Simulation summary

When a (001)-cut slab of ordered Sc$_{0.5}$Al$_{0.5}$N (about 8 Å thick ({100} on the underlying cubic axes), with Y for the outermost Sc) is calculated with DFT-r2SCAN, the workfunction is 2.04 eV.

When the (001) surface of Zr4N5 (C2/m) (20.4 Å film) is calculated with DFT-r2SCAN, the workfunction is 3.41 eV.